DFT results

We ran ωB97M-V//r2SCAN+rVV10 with a CCSD(T) cluster correction on the reaction O-SiMe3* + SiH2Cl2 → O-SiH2Cl* + SiMe3Cl (inhibitor's displacement; following O-H* + SiMe3(NMe2) → O-SiMe3* + HNMe2; the grafted Si is bonded to one O of the surface) on α-cristobalite SiO2(101) with 4.9 single silanols per nm² (1.63 nm² cell) (remark: not checked against measurements) and found that its adsorption energy before reaction (negative if bound) is -0.47 eV.
When the reaction GeH4(g) + Cl* → GeH3* + HCl(g) (exchange with a surface group; the two bonds swap partners) at a surface Si atom on Si(110) surface with Cl termination (periodic surface cell, 1.25 nm²) is calculated with ωB97M-V//r2SCAN+rVV10 (remark: not checked against measurements; includes the strain of a crowded layer), the adsorption energy before reaction (negative if bound) is -0.20 eV, the reaction energy (from the separated reactants to the separated products) is 0.48 eV and the reaction energy (from the separated reactants to the adsorbed products, before desorption) is 2.78 eV.